Computed values

Crystal, Space group, Method, Remark, "E_mix (ref. Au2C3S3 and Au2C3Se3, both P-1) [meV per atom]"
Au4C6Se3S3, P1, B3LYP, doubtful: it includes the strain energy of another functional's geometry, -1.887